Relaxed structures from a DFT study of the reaction SiH3(NiPr2) → SiH3* + NiPr2* (dissociative adsorption) on bare TiN(100)

They can include metastable forms and reference structures, such as a clean host or a free molecule. Learned potentials proposed many of the starting structures, and made any amorphous part.

A slab (C6H17N53SiTi52), relaxed in r2SCAN+rVV10 with the first 52 atoms held:
129
Lattice="10.77 0 0 0 10.77 0 0 0 25" pbc="T T F"
N 0 0 6
Ti 2.071 0.414 6
N 4.142 0.828 6
Ti 6.213 1.243 6
N 8.285 1.657 6
Ti 10.356 2.071 6
N 1.657 2.485 6
Ti 3.728 2.9 6
N 5.799 3.314 6
Ti 7.87 3.728 6
N 9.941 4.142 6
Ti 1.243 4.557 6
N 3.314 4.971 6
Ti 5.385 5.385 6
N 7.456 5.799 6
Ti 9.527 6.213 6
N 0.828 6.628 6
Ti 2.9 7.042 6
N 4.971 7.456 6
Ti 7.042 7.87 6
N 9.113 8.285 6
Ti 0.414 8.699 6
N 2.485 9.113 6
Ti 4.557 9.527 6
N 6.628 9.941 6
Ti 8.699 10.356 6
Ti 0 0 8.112
N 2.071 0.414 8.112
Ti 4.142 0.828 8.112
N 6.213 1.243 8.112
Ti 8.285 1.657 8.112
N 10.356 2.071 8.112
Ti 1.657 2.485 8.112
N 3.728 2.9 8.112
Ti 5.799 3.314 8.112
N 7.87 3.728 8.112
Ti 9.941 4.142 8.112
N 1.243 4.557 8.112
Ti 3.314 4.971 8.112
N 5.385 5.385 8.112
Ti 7.456 5.799 8.112
N 9.527 6.213 8.112
Ti 0.828 6.628 8.112
N 2.9 7.042 8.112
Ti 4.971 7.456 8.112
N 7.042 7.87 8.112
Ti 9.113 8.285 8.112
N 0.414 8.699 8.112
Ti 2.485 9.113 8.112
N 4.557 9.527 8.112
Ti 6.628 9.941 8.112
N 8.699 10.356 8.112
N 0 0 10.236
Ti 2.07 0.418 10.217
N 4.141 0.83 10.238
Ti 6.211 1.253 10.233
N 8.285 1.658 10.236
Ti 10.355 2.069 10.216
N 1.659 2.488 10.239
Ti 3.734 2.922 10.241
N 5.797 3.314 10.244
Ti 7.853 3.742 10.236
N 9.942 4.142 10.237
Ti 1.257 4.56 10.23
N 3.316 4.974 10.242
N 7.453 5.797 10.246
Ti 9.514 6.211 10.232
N 0.828 6.628 10.24
Ti 2.916 7.027 10.238
N 4.972 7.456 10.241
Ti 7.036 7.846 10.239
N 9.111 8.282 10.241
Ti 0.414 8.7 10.217
N 2.485 9.111 10.238
Ti 4.559 9.518 10.233
N 6.629 9.939 10.239
Ti 8.701 10.351 10.217
Ti 5.384 5.383 10.258
Ti 0 -0.001 12.231
Ti 4.128 0.803 12.236
Ti 8.308 1.655 12.229
Ti 1.652 2.469 12.232
Ti 9.967 4.133 12.23
Ti 0.803 6.638 12.235
Ti 9.113 8.298 12.236
Ti 2.465 9.115 12.231
Ti 6.642 9.964 12.232
Ti 5.819 3.198 12.27
N 7.878 3.715 12.346
Ti 3.217 4.972 12.301
Ti 7.548 5.802 12.305
Ti 4.959 7.572 12.265
N 2.063 0.415 12.39
N 6.225 1.228 12.402
N 10.357 2.066 12.389
N 3.727 2.885 12.363
N 1.233 4.551 12.41
N 5.385 5.375 12.391
N 9.536 6.217 12.414
N 2.891 7.061 12.365
N 7.042 7.883 12.375
N 0.412 8.705 12.387
N 4.55 9.542 12.406
N 8.707 10.354 12.388
Si 5.355 5.432 14.148
H 3.742 5.203 14.166
H 6.952 5.698 14.199
H 5.104 6.903 14.53
H 5.158 1.35 14.735
H 3.63 3.33 14.732
H 8.4 3.939 14.838
H 7.735 2.313 15.047
N 5.554 3.972 15.125
C 4.351 3.199 15.538
C 4.628 1.7 15.627
C 7.943 3.259 15.556
H 3.683 1.157 15.712
C 6.658 3.848 16.127
H 7.406 5.894 16.265
H 8.657 3.066 16.361
H 5.236 1.426 16.493
H 3.456 4.787 16.705
C 3.707 3.73 16.816
H 6.295 3.13 16.865
C 6.935 5.14 16.897
H 2.784 3.183 17.026
H 6.011 5.557 17.301
H 4.36 3.62 17.685
H 7.608 4.936 17.733

A slab (C6H17N53SiTi52), relaxed in r2SCAN+rVV10 with the first 52 atoms held:
129
Lattice="10.77 0 0 0 10.77 0 0 0 25" pbc="T T F"
N 0 0 6
Ti 2.071 0.414 6
N 4.142 0.828 6
Ti 6.213 1.243 6
N 8.285 1.657 6
Ti 10.356 2.071 6
N 1.657 2.485 6
Ti 3.728 2.9 6
N 5.799 3.314 6
Ti 7.87 3.728 6
N 9.941 4.142 6
Ti 1.243 4.557 6
N 3.314 4.971 6
Ti 5.385 5.385 6
N 7.456 5.799 6
Ti 9.527 6.213 6
N 0.828 6.628 6
Ti 2.9 7.042 6
N 4.971 7.456 6
Ti 7.042 7.87 6
N 9.113 8.285 6
Ti 0.414 8.699 6
N 2.485 9.113 6
Ti 4.557 9.527 6
N 6.628 9.941 6
Ti 8.699 10.356 6
Ti 0 0 8.112
N 2.071 0.414 8.112
Ti 4.142 0.828 8.112
N 6.213 1.243 8.112
Ti 8.285 1.657 8.112
N 10.356 2.071 8.112
Ti 1.657 2.485 8.112
N 3.728 2.9 8.112
Ti 5.799 3.314 8.112
N 7.87 3.728 8.112
Ti 9.941 4.142 8.112
N 1.243 4.557 8.112
Ti 3.314 4.971 8.112
N 5.385 5.385 8.112
Ti 7.456 5.799 8.112
N 9.527 6.213 8.112
Ti 0.828 6.628 8.112
N 2.9 7.042 8.112
Ti 4.971 7.456 8.112
N 7.042 7.87 8.112
Ti 9.113 8.285 8.112
N 0.414 8.699 8.112
Ti 2.485 9.113 8.112
N 4.557 9.527 8.112
Ti 6.628 9.941 8.112
N 8.699 10.356 8.112
Ti 2.07 0.408 10.224
N 4.142 0.828 10.239
Ti 6.214 1.245 10.224
N 8.285 1.656 10.241
Ti 10.355 2.072 10.222
N 1.655 2.488 10.242
Ti 3.727 2.901 10.225
N 5.8 3.316 10.24
Ti 7.872 3.738 10.232
N 9.94 4.146 10.242
Ti 1.235 4.572 10.239
N 3.312 4.973 10.244
Ti 5.386 5.387 10.225
N 7.459 5.801 10.243
N 0.827 6.626 10.223
Ti 2.88 7.042 10.233
N 4.971 7.456 10.241
Ti 7.063 7.867 10.238
N 9.113 8.284 10.226
N 2.483 9.111 10.245
Ti 4.56 9.526 10.222
N 6.631 9.94 10.244
Ti 8.705 10.341 10.235
N 0.001 10.766 10.247
Ti 9.537 6.228 10.262
Ti 0.4 8.679 10.268
Ti 0.002 0.012 12.242
Ti 4.142 0.831 12.234
Ti 8.282 1.653 12.233
Ti 1.66 2.488 12.234
Ti 5.798 3.311 12.234
Ti 9.942 4.131 12.242
Ti 3.317 4.97 12.238
Ti 4.968 7.457 12.231
Ti 2.496 9.119 12.241
Ti 6.624 9.945 12.236
Ti 7.448 5.796 12.255
Ti 0.832 6.628 12.285
Ti 9.114 8.285 12.287
N 2.076 0.42 12.391
N 6.212 1.243 12.391
N 10.357 2.069 12.388
N 3.729 2.899 12.391
N 7.865 3.721 12.391
N 1.247 4.544 12.392
N 5.381 5.384 12.389
N 9.514 6.19 12.374
N 2.917 7.046 12.379
N 7.027 7.873 12.376
N 0.429 8.723 12.405
N 4.557 9.53 12.391
N 8.695 10.369 12.386
H 0.873 6.739 14.236
H 9.148 8.191 14.259
H 9.348 3.764 14.71
H 7.246 6.867 14.671
Si 10.417 7.488 14.755
H 7.459 5.104 14.893
H 0.642 5.057 15.338
C 7.311 6.059 15.408
H 0.306 8.631 15.455
C 9.79 3.741 15.712
N 9.773 6.24 15.746
H 10.458 2.878 15.766
H 6.347 6.011 15.922
C 10.555 5.026 16.021
H 8.969 3.571 16.414
C 8.456 6.329 16.39
H 8.259 8.495 16.389
C 8.259 7.665 17.102
H 8.425 5.55 17.158
C 0.334 5.007 17.448
H 0.947 4.119 17.616
H 0.945 5.892 17.633
H 7.3 7.685 17.624
H 9.056 7.838 17.826
H 10.294 4.993 18.182

A slab (C6H17N53SiTi52), relaxed in r2SCAN+rVV10 with the first 52 atoms held:
129
Lattice="10.77 0 0 0 10.77 0 0 0 25" pbc="T T F"
N 0 0 6
Ti 2.071 0.414 6
N 4.142 0.828 6
Ti 6.214 1.243 6
N 8.285 1.657 6
Ti 10.356 2.071 6
N 1.657 2.485 6
Ti 3.728 2.9 6
N 5.799 3.314 6
Ti 7.87 3.728 6
N 9.942 4.142 6
Ti 1.243 4.557 6
N 3.314 4.971 6
Ti 5.385 5.385 6
N 7.456 5.799 6
Ti 9.527 6.214 6
N 0.828 6.628 6
Ti 2.9 7.042 6
N 4.971 7.456 6
Ti 7.042 7.87 6
N 9.113 8.285 6
Ti 0.414 8.699 6
N 2.485 9.113 6
Ti 4.557 9.527 6
N 6.628 9.942 6
Ti 8.699 10.356 6
Ti 0 0 8.112
N 2.071 0.414 8.112
Ti 4.142 0.828 8.112
N 6.214 1.243 8.112
Ti 8.285 1.657 8.112
N 10.356 2.071 8.112
Ti 1.657 2.485 8.112
N 3.728 2.9 8.112
Ti 5.799 3.314 8.112
N 7.87 3.728 8.112
Ti 9.942 4.142 8.112
N 1.243 4.557 8.112
Ti 3.314 4.971 8.112
N 5.385 5.385 8.112
Ti 7.456 5.799 8.112
N 9.527 6.214 8.112
Ti 0.828 6.628 8.112
N 2.9 7.042 8.112
Ti 4.971 7.456 8.112
N 7.042 7.87 8.112
Ti 9.113 8.285 8.112
N 0.414 8.699 8.112
Ti 2.485 9.113 8.112
N 4.557 9.527 8.112
Ti 6.628 9.942 8.112
N 8.699 10.356 8.112
N -0.001 0 10.239
Ti 2.072 0.416 10.223
N 4.143 0.827 10.241
Ti 6.213 1.244 10.221
N 8.283 1.659 10.242
Ti 10.354 2.072 10.225
N 1.657 2.487 10.24
Ti 3.73 2.91 10.232
N 5.798 3.318 10.242
Ti 7.862 3.743 10.238
N 9.939 4.144 10.244
Ti 1.243 4.558 10.225
N 3.317 4.972 10.242
N 7.455 5.798 10.222
Ti 9.509 6.213 10.233
N 0.829 6.628 10.241
Ti 2.921 7.038 10.237
N 4.971 7.456 10.226
N 9.111 8.283 10.245
Ti 0.417 8.698 10.223
N 2.489 9.111 10.243
Ti 4.563 9.513 10.234
N 6.629 9.938 10.246
Ti 8.698 10.35 10.223
Ti 5.395 5.4 10.262
Ti 7.029 7.85 10.267
Ti -0.001 0.003 12.234
Ti 4.14 0.824 12.233
Ti 8.288 1.659 12.234
Ti 1.656 2.482 12.234
Ti 5.799 3.302 12.242
Ti 9.945 4.141 12.237
Ti 0.826 6.629 12.231
Ti 9.123 8.291 12.241
Ti 2.481 9.117 12.236
Ti 6.63 9.953 12.242
Ti 3.306 4.968 12.255
Ti 7.459 5.8 12.283
Ti 4.971 7.457 12.286
N 2.07 0.415 12.391
N 6.214 1.24 12.388
N 10.357 2.071 12.392
N 3.723 2.892 12.391
N 7.874 3.715 12.391
N 1.239 4.555 12.389
N 5.372 5.362 12.374
N 9.544 6.218 12.38
N 2.885 7.045 12.376
N 7.056 7.894 12.405
N 0.415 8.702 12.391
N 4.553 9.541 12.386
N 8.703 10.362 12.39
H 7.493 5.902 14.237
H 5.006 7.359 14.259
H 5.207 2.925 14.709
H 3.106 6.027 14.656
Si 6.269 6.651 14.759
H 3.311 4.264 14.885
H 7.264 4.221 15.347
C 3.162 5.22 15.396
H 6.932 7.791 15.461
C 5.642 2.904 15.715
N 5.621 5.403 15.746
H 6.309 2.043 15.776
H 2.194 5.179 15.902
C 6.404 4.191 16.026
H 4.816 2.736 16.412
C 4.301 5.491 16.385
H 4.103 7.657 16.383
C 4.099 6.828 17.095
H 4.267 4.712 17.152
C 6.946 4.175 17.456
H 7.557 3.287 17.629
H 7.557 5.059 17.642
H 3.137 6.847 17.613
H 4.892 7 17.824
H 6.132 4.164 18.186

A slab (C6H17N53SiTi52), relaxed in r2SCAN+rVV10 with the first 52 atoms held:
129
Lattice="10.77 0 0 0 10.77 0 0 0 25" pbc="T T F"
N 0 0 6
Ti 2.071 0.414 6
N 4.142 0.828 6
Ti 6.213 1.243 6
N 8.285 1.657 6
Ti 10.356 2.071 6
N 1.657 2.485 6
Ti 3.728 2.9 6
N 5.799 3.314 6
Ti 7.87 3.728 6
N 9.941 4.142 6
Ti 1.243 4.557 6
N 3.314 4.971 6
Ti 5.385 5.385 6
N 7.456 5.799 6
Ti 9.527 6.213 6
N 0.828 6.628 6
Ti 2.9 7.042 6
N 4.971 7.456 6
Ti 7.042 7.87 6
N 9.113 8.285 6
Ti 0.414 8.699 6
N 2.485 9.113 6
Ti 4.557 9.527 6
N 6.628 9.941 6
Ti 8.699 10.356 6
Ti 0 0 8.112
N 2.071 0.414 8.112
Ti 4.142 0.828 8.112
N 6.213 1.243 8.112
Ti 8.285 1.657 8.112
N 10.356 2.071 8.112
Ti 1.657 2.485 8.112
N 3.728 2.9 8.112
Ti 5.799 3.314 8.112
N 7.87 3.728 8.112
Ti 9.941 4.142 8.112
N 1.243 4.557 8.112
Ti 3.314 4.971 8.112
N 5.385 5.385 8.112
Ti 7.456 5.799 8.112
N 9.527 6.213 8.112
Ti 0.828 6.628 8.112
N 2.9 7.042 8.112
Ti 4.971 7.456 8.112
N 7.042 7.87 8.112
Ti 9.113 8.285 8.112
N 0.414 8.699 8.112
Ti 2.485 9.113 8.112
N 4.557 9.527 8.112
Ti 6.628 9.941 8.112
N 8.699 10.356 8.112
N 10.766 0.001 10.242
Ti 2.054 0.414 10.238
N 4.144 0.831 10.236
Ti 6.227 1.279 10.234
Ti 10.328 2.058 10.23
N 1.659 2.486 10.245
Ti 3.768 2.903 10.214
Ti 7.841 3.707 10.242
N 9.935 4.138 10.248
Ti 1.247 4.553 10.229
N 3.316 4.971 10.238
Ti 5.399 5.352 10.23
N 7.459 5.793 10.239
Ti 9.524 6.206 10.225
N 0.828 6.63 10.241
Ti 2.902 7.046 10.228
N 4.973 7.451 10.241
Ti 7.041 7.862 10.234
N 9.11 8.286 10.244
Ti 0.409 8.713 10.238
N 2.483 9.117 10.243
Ti 4.556 9.536 10.226
Ti 8.701 10.378 10.239
N 8.284 1.657 10.255
N 5.801 3.313 10.266
N 6.626 9.948 10.25
Ti 4.146 0.832 12.231
Ti 1.657 2.484 12.23
Ti 9.961 4.153 12.238
Ti 3.307 4.971 12.232
Ti 7.46 5.789 12.248
Ti 0.829 6.631 12.236
Ti 4.966 7.471 12.23
Ti 9.112 8.277 12.237
Ti 2.482 9.118 12.241
Ti 6.626 9.926 12.239
Ti 10.763 0.006 12.311
N 10.383 2.098 12.302
N 3.712 2.898 12.319
N 5.385 5.388 12.343
N 8.682 10.323 12.331
N 2.078 0.423 12.384
N 6.214 1.24 12.372
Ti 8.276 1.657 12.385
N 7.868 3.732 12.367
N 1.246 4.558 12.394
N 9.531 6.211 12.387
N 2.901 7.044 12.388
N 7.037 7.87 12.392
N 0.413 8.693 12.389
N 4.555 9.529 12.391
Ti 5.774 3.34 12.645
H 10.606 0.25 14.342
H 4.621 1.532 14.37
H 7.162 5.838 14.523
N 5.535 3.373 14.587
Si 9.434 1.211 14.733
H 4.751 6.077 14.688
H 7.973 4.321 15.039
C 4.859 2.219 15.198
H 2.874 3.105 15.19
H 10.284 2.297 15.346
C 7.226 5.066 15.308
H 6.675 1.119 15.586
C 5.858 4.431 15.552
C 4.799 5.539 15.639
H 8.974 0.413 15.926
C 3.522 2.541 15.866
H 3.806 5.147 15.854
C 5.771 1.41 16.119
H 3.008 1.617 16.139
H 7.56 5.607 16.197
H 5.059 6.258 16.42
H 5.257 0.509 16.465
H 5.916 3.966 16.544
H 3.659 3.125 16.779
H 6.064 1.978 17.005

A slab (C6H17N53SiTi52), relaxed in r2SCAN+rVV10 with the first 52 atoms held:
129
Lattice="10.77 0 0 0 10.77 0 0 0 25" pbc="T T F"
N 0 0 6
Ti 2.071 0.414 6
N 4.142 0.828 6
Ti 6.213 1.243 6
N 8.285 1.657 6
Ti 10.356 2.071 6
N 1.657 2.485 6
Ti 3.728 2.9 6
N 5.799 3.314 6
Ti 7.87 3.728 6
N 9.941 4.142 6
Ti 1.243 4.557 6
N 3.314 4.971 6
Ti 5.385 5.385 6
N 7.456 5.799 6
Ti 9.527 6.213 6
N 0.828 6.628 6
Ti 2.9 7.042 6
N 4.971 7.456 6
Ti 7.042 7.87 6
N 9.113 8.285 6
Ti 0.414 8.699 6
N 2.485 9.113 6
Ti 4.557 9.527 6
N 6.628 9.941 6
Ti 8.699 10.356 6
Ti 0 0 8.112
N 2.071 0.414 8.112
Ti 4.142 0.828 8.112
N 6.213 1.243 8.112
Ti 8.285 1.657 8.112
N 10.356 2.071 8.112
Ti 1.657 2.485 8.112
N 3.728 2.9 8.112
Ti 5.799 3.314 8.112
N 7.87 3.728 8.112
Ti 9.941 4.142 8.112
N 1.243 4.557 8.112
Ti 3.314 4.971 8.112
N 5.385 5.385 8.112
Ti 7.456 5.799 8.112
N 9.527 6.213 8.112
Ti 0.828 6.628 8.112
N 2.9 7.042 8.112
Ti 4.971 7.456 8.112
N 7.042 7.87 8.112
Ti 9.113 8.285 8.112
N 0.414 8.699 8.112
Ti 2.485 9.113 8.112
N 4.557 9.527 8.112
Ti 6.628 9.941 8.112
N 8.699 10.356 8.112
N 0.002 0.002 10.243
Ti 2.094 0.412 10.236
Ti 6.189 1.273 10.239
N 8.279 1.655 10.237
Ti 10.352 2.074 10.229
N 1.665 2.487 10.249
Ti 3.762 2.887 10.238
Ti 7.838 3.72 10.22
N 9.939 4.142 10.242
Ti 1.258 4.56 10.226
N 3.316 4.969 10.239
Ti 5.385 5.342 10.223
N 7.456 5.797 10.237
Ti 9.531 6.213 10.23
N 0.833 6.63 10.244
Ti 2.901 7.055 10.242
N 4.97 7.453 10.244
Ti 7.036 7.864 10.227
N 9.115 8.285 10.24
Ti 0.43 8.703 10.237
N 2.487 9.116 10.242
Ti 4.543 9.553 10.235
N 6.623 9.948 10.249
Ti 8.691 10.356 10.221
N 4.141 0.828 10.255
N 5.799 3.311 10.266
Ti 10.758 0 12.234
Ti 8.28 1.662 12.232
Ti 1.639 2.486 12.238
Ti 9.955 4.147 12.231
Ti 3.314 4.959 12.248
Ti 7.461 5.803 12.232
Ti 0.833 6.631 12.243
Ti 4.969 7.459 12.229
Ti 9.115 8.284 12.235
Ti 6.64 9.925 12.238
N 2.034 0.431 12.32
N 7.889 3.732 12.323
N 5.385 5.385 12.337
Ti 2.486 9.123 12.311
N 4.584 9.5 12.317
Ti 4.147 0.834 12.385
N 6.217 1.244 12.371
N 10.352 2.077 12.392
N 3.727 2.901 12.372
N 1.241 4.557 12.39
N 9.528 6.212 12.393
N 2.905 7.039 12.384
N 7.043 7.868 12.389
N 0.405 8.701 12.387
N 8.696 10.356 12.388
Ti 5.812 3.35 12.648
H 2.62 9.341 14.335
H 7.514 2.104 14.401
H 3.569 5.188 14.505
N 6.005 3.501 14.591
H 5.714 6.315 14.661
Si 3.54 10.542 14.737
H 3.392 3.474 15.023
H 8.581 4.243 15.137
C 7.06 2.691 15.216
C 3.8 4.448 15.29
C 5.307 4.377 15.54
H 4.525 9.727 15.537
C 5.873 5.802 15.613
H 5.75 1.049 15.705
H 2.618 0.34 15.787
C 8.197 3.5 15.843
H 6.941 5.812 15.825
H 9.016 2.835 16.125
C 6.521 1.646 16.192
H 3.283 4.824 16.176
H 5.364 6.379 16.389
H 7.324 0.98 16.515
H 5.423 3.938 16.538
H 7.869 4.02 16.745
H 6.094 2.101 17.087

A slab (C6H17N53SiTi52), relaxed in r2SCAN+rVV10 with the first 52 atoms held:
129
Lattice="10.77 0 0 0 10.77 0 0 0 25" pbc="T T F"
N 0 0 6
Ti 2.071 0.414 6
N 4.142 0.828 6
Ti 6.213 1.243 6
N 8.285 1.657 6
Ti 10.356 2.071 6
N 1.657 2.485 6
Ti 3.728 2.9 6
N 5.799 3.314 6
Ti 7.87 3.728 6
N 9.941 4.142 6
Ti 1.243 4.557 6
N 3.314 4.971 6
Ti 5.385 5.385 6
N 7.456 5.799 6
Ti 9.527 6.213 6
N 0.828 6.628 6
Ti 2.9 7.042 6
N 4.971 7.456 6
Ti 7.042 7.87 6
N 9.113 8.285 6
Ti 0.414 8.699 6
N 2.485 9.113 6
Ti 4.557 9.527 6
N 6.628 9.941 6
Ti 8.699 10.356 6
Ti 0 0 8.112
N 2.071 0.414 8.112
Ti 4.142 0.828 8.112
N 6.213 1.243 8.112
Ti 8.285 1.657 8.112
N 10.356 2.071 8.112
Ti 1.657 2.485 8.112
N 3.728 2.9 8.112
Ti 5.799 3.314 8.112
N 7.87 3.728 8.112
Ti 9.941 4.142 8.112
N 1.243 4.557 8.112
Ti 3.314 4.971 8.112
N 5.385 5.385 8.112
Ti 7.456 5.799 8.112
N 9.527 6.213 8.112
Ti 0.828 6.628 8.112
N 2.9 7.042 8.112
Ti 4.971 7.456 8.112
N 7.042 7.87 8.112
Ti 9.113 8.285 8.112
N 0.414 8.699 8.112
Ti 2.485 9.113 8.112
N 4.557 9.527 8.112
Ti 6.628 9.941 8.112
N 8.699 10.356 8.112
N 10.768 0.001 10.242
Ti 2.061 0.413 10.224
N 4.145 0.829 10.242
Ti 6.245 1.252 10.221
Ti 10.321 2.087 10.235
N 1.648 2.484 10.25
Ti 3.73 2.897 10.23
N 5.804 3.316 10.24
Ti 7.893 3.701 10.235
Ti 1.221 4.561 10.236
N 3.313 4.968 10.243
Ti 5.392 5.385 10.222
Ti 9.54 6.187 10.235
N 0.827 6.624 10.243
Ti 2.885 7.037 10.239
N 4.969 7.456 10.24
Ti 7.047 7.875 10.227
N 9.113 8.287 10.247
Ti 0.414 8.68 10.239
N 2.481 9.111 10.244
Ti 4.553 9.527 10.23
N 6.628 9.943 10.238
Ti 8.697 10.395 10.218
N 8.285 1.661 10.264
N 9.944 4.143 10.255
N 7.462 5.793 10.25
Ti 10.766 0.002 12.235
Ti 4.128 0.822 12.23
Ti 1.673 2.48 12.24
Ti 5.801 3.31 12.236
Ti 3.328 4.969 12.237
Ti 7.445 5.813 12.239
Ti 4.97 7.458 12.236
Ti 9.116 8.279 12.233
Ti 2.48 9.109 12.242
Ti 6.628 9.942 12.23
N 6.2 1.237 12.33
N 1.282 4.542 12.308
N 9.5 6.237 12.33
Ti 0.826 6.62 12.313
N 8.701 10.349 12.332
N 2.071 0.412 12.39
N 10.361 2.066 12.372
N 3.73 2.893 12.392
N 7.863 3.732 12.369
Ti 9.941 4.144 12.384
N 5.387 5.385 12.389
N 2.909 7.041 12.385
N 7.04 7.875 12.393
N 0.407 8.705 12.392
N 4.556 9.529 12.391
Ti 8.275 1.65 12.624
H 0.75 6.358 14.34
H 6.321 2.432 14.463
H 9.998 0.669 14.576
N 8.159 1.552 14.561
Si 0.041 5.018 14.732
H 8.217 9.649 14.884
H 7.963 4.158 15.213
C 9.172 0.793 15.297
C 7.047 2.198 15.262
H 1.24 4.36 15.371
H 5.994 0.357 15.747
C 8.75 10.142 15.701
C 7.387 3.545 15.908
H 10.052 5.584 15.905
H 9.635 9.544 15.938
C 6.271 1.3 16.226
H 10.135 2.52 16.198
H 6.463 4.073 16.162
C 9.797 1.524 16.486
H 5.357 1.809 16.54
H 8.105 10.139 16.579
H 10.659 0.958 16.848
H 7.969 3.435 16.822
H 6.846 1.074 17.125
H 9.095 1.618 17.315

A slab (C6H17N53SiTi52), relaxed in r2SCAN+rVV10 with the first 52 atoms held:
129
Lattice="10.77 0 0 0 10.77 0 0 0 25" pbc="T T F"
N 0 0 6
Ti 2.071 0.414 6
N 4.142 0.828 6
Ti 6.214 1.243 6
N 8.285 1.657 6
Ti 10.356 2.071 6
N 1.657 2.485 6
Ti 3.728 2.9 6
N 5.799 3.314 6
Ti 7.87 3.728 6
N 9.942 4.142 6
Ti 1.243 4.557 6
N 3.314 4.971 6
Ti 5.385 5.385 6
N 7.456 5.799 6
Ti 9.527 6.214 6
N 0.828 6.628 6
Ti 2.9 7.042 6
N 4.971 7.456 6
Ti 7.042 7.87 6
N 9.113 8.285 6
Ti 0.414 8.699 6
N 2.485 9.113 6
Ti 4.557 9.527 6
N 6.628 9.942 6
Ti 8.699 10.356 6
Ti 0 0 8.112
N 2.071 0.414 8.112
Ti 4.142 0.828 8.112
N 6.214 1.243 8.112
Ti 8.285 1.657 8.112
N 10.356 2.071 8.112
Ti 1.657 2.485 8.112
N 3.728 2.9 8.112
Ti 5.799 3.314 8.112
N 7.87 3.728 8.112
Ti 9.942 4.142 8.112
N 1.243 4.557 8.112
Ti 3.314 4.971 8.112
N 5.385 5.385 8.112
Ti 7.456 5.799 8.112
N 9.527 6.214 8.112
Ti 0.828 6.628 8.112
N 2.9 7.042 8.112
Ti 4.971 7.456 8.112
N 7.042 7.87 8.112
Ti 9.113 8.285 8.112
N 0.414 8.699 8.112
Ti 2.485 9.113 8.112
N 4.557 9.527 8.112
Ti 6.628 9.942 8.112
N 8.699 10.356 8.112
Ti 2.053 0.412 10.236
N 4.143 0.832 10.24
Ti 6.239 1.254 10.23
Ti 10.329 2.053 10.239
N 1.652 2.485 10.243
Ti 3.735 2.903 10.224
N 5.803 3.315 10.242
Ti 7.869 3.738 10.235
N 9.94 4.139 10.245
Ti 1.236 4.557 10.227
N 3.321 4.972 10.243
Ti 5.427 5.39 10.231
Ti 9.488 6.209 10.227
N 0.818 6.629 10.243
Ti 2.901 7.042 10.228
N 4.973 7.457 10.241
Ti 7.053 7.843 10.229
N 9.111 8.287 10.237
Ti 0.403 8.709 10.245
N 2.482 9.114 10.244
Ti 4.555 9.531 10.225
N 6.628 9.939 10.245
Ti 8.704 10.368 10.237
N 10.766 10.768 10.245
N 8.285 1.66 10.251
N 7.458 5.795 10.26
Ti 4.141 0.832 12.233
Ti 1.666 2.489 12.236
Ti 5.806 3.315 12.241
Ti 9.942 4.145 12.242
Ti 3.299 4.969 12.231
Ti 0.839 6.633 12.23
Ti 4.978 7.454 12.233
Ti 2.484 9.117 12.241
Ti 6.612 9.956 12.232
Ti 10.761 0.004 12.315
N 10.383 2.096 12.317
N 7.872 3.72 12.346
N 5.383 5.392 12.348
N 7.031 7.877 12.342
Ti 9.101 8.278 12.25
N 8.678 10.326 12.327
N 2.078 0.421 12.385
N 6.207 1.241 12.392
Ti 8.284 1.642 12.386
N 3.731 2.906 12.389
N 1.245 4.562 12.389
N 9.524 6.213 12.353
N 2.901 7.041 12.39
N 0.417 8.691 12.388
N 4.554 9.529 12.389
Ti 7.482 5.8 12.634
H 10.534 0.187 14.366
H 9.49 7.976 14.437
H 6.014 4.32 14.473
N 7.511 5.747 14.585
Si 9.359 1.147 14.751
H 10.302 5.692 14.77
H 7.788 8.406 14.86
H 4.925 6.413 15.079
C 8.688 7.888 15.19
C 6.492 4.927 15.258
H 10.192 2.194 15.445
C 8.414 6.422 15.528
C 9.743 5.682 15.712
H 7.78 3.277 15.811
H 8.823 0.318 15.89
C 5.378 5.789 15.855
H 9.596 4.644 16.005
H 9.087 8.416 16.058
C 7.036 3.925 16.276
H 4.595 5.169 16.299
H 10.357 6.174 16.471
H 7.914 6.439 16.505
H 6.22 3.298 16.642
H 5.763 6.45 16.636
H 7.487 4.416 17.14
